DFT results

Within PBE, the (11-20) surface of Al2NP (P3m1) (3.5 Å film) is found to have a valence band maximum below the vacuum level of 5.7 eV.